DFT results

LiSbS in C2/m, at 3 GPa by PET-OMAD-S (machine-learned potential) => mean atomic volume 20.0 Å^3/atom
intermetallic Hf$_2$Ga in I4/mcm by HSE => computed E$_{gap}$ 0.00 eV [experiment: band gap 0 eV (C16 (Al2Cu type), a metal, no gap)]